First-principles data

Crystal  Space group  System  Theory  Net spin on the atom (in its Voronoi cell) [electrons]
4H-SiC  #186  Au incorporated on the Si sublattice, 4H polytype, charge -2, spin 1/2, on the hexagonal site of Si, about Cs symmetry, nucleus: Si with 4 C at 1.84 to 1.90 Å, 3.07 Å from the atom with the most spin, mean of 2 alike  PBEsol on HSE06 geometries  0.023
monoclinic HfO2  #14  Sr–Cu defect pair (Sr_Hf–Cu_i), charge +2, spin 1/2, about C1 symmetry, nucleus: Hf with 7 O at 2.03 to 2.26 Å, 3.12 Å from the atom with the most spin  DD-PBE0 on HSE06 geometries  -0.004
monoclinic ZrO2  -  Tc incorporated on the Zr sublattice, charge 0, spin 3/2, about C1 symmetry, nucleus: Zr with 7 O at 2.05 to 2.26 Å, 3.19 Å from the atom with the most spin  PBEsol on HSE06 geometries  0.007